Computed values

When ZrTa4C3 (space group P63/mmc, hexagonal) is calculated with LDA, the electronic density of states near the Fermi level (within about 0.4 eV) is 0.513 states/eV per atom.
We ran r2SCAN on Cd substituting for Ti in NiAs-type TiSe (space group P63/mmc) (1 in 18) and found that its electronic density of states near the Fermi level (within about 0.4 eV) is 0.745 states/eV per atom.
When substitutional manganese on the rhodium site (Mn(Rh)) in La2IrRhP2O2 (space group P-4m2, tetragonal) (1 in 4) is calculated with r2SCAN+rVV10, the electronic density of states near the Fermi level (within about 0.4 eV) is 0.266 states/eV per atom.
We ran HSE06 on substitutional potassium on the lanthanum site (K(La)) in BaLaAl2O6 (space group Fm-3m, cubic) (1 in 4) (remark: doubtful: the average over energy may be far from the value at the Fermi level itself, and can even change the other way) and found that its electronic density of states near the Fermi level (within about 0.4 eV) is 0.627 states/eV per atom.
When substitutional gallium on the aluminum site (Ga(Al)) in Sc3Pt2Al (space group C2/m, monoclinic) (1 in 6) is calculated with PBEsol, the electronic density of states near the Fermi level (within about 0.4 eV) is 0.616 states/eV per atom.
We ran AM05 on Ag substituting for Ir (next to 4 Ir and 4 Ni) in La2Ir5Ni5 (space group Pmmm) (20% Ag) and found that its electronic density of states near the Fermi level (within about 0.4 eV) is 1.044 states/eV per atom.
When CaNi5In (space group C2/m, monoclinic) is calculated with PBEsol, the electronic density of states near the Fermi level (within about 0.4 eV) is 1.062 states/eV per atom, the spin polarization around the Fermi energy is -20.72 % and the largest local magnetic moment (spin contribution) is 0.347 Bohr magnetons.
We ran r2SCAN+SOC on neutral bismuth on the zinc site (Bi(Zn)) in Ti6ZnBi (space group Pm-3, cubic) (32-atom cell) and found that its electronic density of states near the Fermi level (within about 0.4 eV) is 1.333 states/eV per atom.
We ran SOGGA on substitutional titanium on the zirconium site (Ti(Zr)) (site 3 of 3) in ordered Hf0.375Zr0.625N (space group R-3m, rhombohedral) (1 in 10) and found that its electronic density of states near the Fermi level (within about 0.4 eV) is 0.323 states/eV per atom.
We ran HSE06 on MgYCu2 (space group Fm-3m, cubic) and found that its electronic density of states near the Fermi level (within about 0.4 eV) is 0.595 states/eV per atom.
When Mn substituting for W (site 1 of 2) in Ta3W2Mo2P7 (space group P3m1) (1 in 6) is calculated with mBEEF, the electronic density of states near the Fermi level (within about 0.4 eV) is 0.355 states/eV per atom.
When ordered Ca4Sb2.5P0.5 (space group I-4, tetragonal) is calculated with PBEsol, the electronic density of states near the Fermi level (within about 0.4 eV) is 0.552 states/eV per atom.